hafnon (HfSiO4), Si-Si pair (Si_Hf–Si_Hf), charge +1, spin 1/2, about C1 symmetry, nucleus: Si with 4 O at 1.59 to 1.68 Å, part of the defect, 3.97 Å from the atom with the most spin / PBEsol on HSE06 geometries (remark: the isotropic part lacks core polarization) / isotropic HFCC of ²⁹Si 0.04 MHz / ²⁹Si anisotropic hyperfine parameter b (with A∥ = a + 2b) -0.17 MHz
α-quartz SiO2 (P3221, #154), Re incorporated on the Si sublattice (Re_Si), charge 0, spin 1/2, about C2 symmetry, nucleus: Si with 4 O at 1.60 to 1.63 Å, 3.13 Å from the atom with the most spin, mean of 2 alike / r2SCAN on HSE06 geometries (remark: the isotropic part lacks core polarization) / isotropic HFCC of ²⁹Si -5.18 MHz / ²⁹Si anisotropic hyperfine parameter b (with A∥ = a + 2b) -0.87 MHz
diamond cubic Si (Fd-3m), Au on Si's site next to interstitial Na, charge -1, spin 1/2, about C1 symmetry, nucleus: Si with 3 Si at 2.34 to 2.42 Å, 1 Au at 2.50 Å and 1 Na at 2.77 Å, with the most spin / HSE06 (remark: the isotropic part lacks core polarization) / isotropic HFCC of ²⁹Si -207 MHz / ²⁹Si anisotropic hyperfine parameter b (with A∥ = a + 2b) -32.2 MHz
4H-SiC, Cl-Sc pair (Cl_C–Sc_Si), 4H polytype, charge +1, spin 1/2, on the quasi-cubic site of C and the quasi-cubic site of Si, about Cs symmetry, nucleus: Si with 4 C at 1.88 to 1.90 Å, 3.31 Å from the atom with the most spin / DD-PBE0 on HSE06 geometries (remark: the isotropic part lacks core polarization) / isotropic HFCC of ²⁹Si -85.5 MHz / ²⁹Si anisotropic hyperfine parameter b (with A∥ = a + 2b) -1.98 MHz
beta-Si3N4 (P63/m, #176), O-Si pair (O_N–Si_N), charge -1, spin 1/2, on the N site with 3 Si at a mean 1.74 Å and the N site with 3 Si at a mean 1.74 Å, about C1 symmetry, nucleus: Si with 3 N at 1.74 to 1.78 Å and 1 Si at 2.19 Å, 4.72 Å from the atom with the most spin / PBEsol on HSE06 geometries (remark: the isotropic part lacks core polarization) / isotropic HFCC of ²⁹Si -227 MHz / ²⁹Si anisotropic hyperfine parameter b (with A∥ = a + 2b) -14.4 MHz
wurtzite AlN (P63mc), Si on Al's site next to a vacancy of N, charge -1, spin 1/2, about Cs symmetry, nucleus: Si with 3 N at 1.83 to 1.87 Å, part of the defect, 2.78 Å from the atom with the most spin / r2SCAN on HSE06 geometries (remark: the isotropic part lacks core polarization) / isotropic HFCC of ²⁹Si 2.52 MHz / ²⁹Si anisotropic hyperfine parameter b (with A∥ = a + 2b) -3.15 MHz
Si2N2O (Cmc21), F on O's site next to F on O's site, charge -1, spin 1/2, about Cs symmetry, nucleus: Si with 1 O at 1.64 Å and 3 N at 1.72 to 1.73 Å, 3.03 Å from the atom with the most spin, mean of 2 alike / r2SCAN on HSE06 geometries (remark: this charge is never the stable one; the isotropic part lacks core polarization) / isotropic HFCC of ²⁹Si -30.7 MHz / ²⁹Si anisotropic hyperfine parameter b (with A∥ = a + 2b) -1.75 MHz
zinc-blende SiGe (F-43m, #216), Ga-H pair (Ga_Si–H_i), an ordered alloy, charge -1, spin 1/2, about Cs symmetry, nucleus: Si with 1 H at 1.58 Å and 3 Ge at 2.37 Å, with the most spin / r2SCAN on HSE06 geometries (remark: this charge is never the stable one; probably depends on the cell's size; the isotropic part lacks core polarization) / isotropic HFCC of ²⁹Si -82.1 MHz / ²⁹Si anisotropic hyperfine parameter b (with A∥ = a + 2b) -17.7 MHz
cubic GaP, Si-vacancy pair (Si_Ga–Vac_Ga), charge 0, spin 1, about Cs symmetry, nucleus: Si with 4 P at 2.23 to 2.30 Å, part of the defect, 4.55 Å from the atom with the most spin / r2SCAN on HSE06 geometries (remark: the isotropic part lacks core polarization) / isotropic HFCC of ²⁹Si 3.78 MHz / ²⁹Si anisotropic hyperfine parameter b (with A∥ = a + 2b) 0.20 MHz
monoclinic ZrO2 (P21/c), Si on Zr's site next to Ti on Zr's site, charge +1, spin 1/2, about C1 symmetry, nucleus: Si with 4 O at 1.64 to 1.68 Å, part of the defect, 2.83 Å from the atom with the most spin / r2SCAN on HSE06 geometries (remark: a lower, rearranged state exists; the isotropic part lacks core polarization) / isotropic HFCC of ²⁹Si 20.4 MHz / ²⁹Si anisotropic hyperfine parameter b (with A∥ = a + 2b) 0.66 MHz